Simulation summary

c-Si, Mg_Si, defect charge -2, concentration 1e20 cm⁻³, carrier-phonon scattering not included; HSE06 (partly with r²SCAN force constants) + T-matrix and Boltzmann transport (remark: the same calculation in r2SCAN missed its lab check on dopants that give free carriers); loss of lattice thermal conductivity (LTC) at room temperature: 46 %; extra thermal resistivity at room temperature: 4.9 m K/kW
4H-SiC [P6_3mc, no. 186], Mg_C, 4H structure, C(k) site, charge state 0, Mg off-site as in an interstitial–vacancy complex, 1E20 defects/cc, isotropic average; r²SCAN + T-matrix and Boltzmann transport (remark: this method missed its lab check); loss of lattice thermal conductivity (LTC) at room temperature: 61 %; extra thermal resistivity at room temperature: 3.7 m K/kW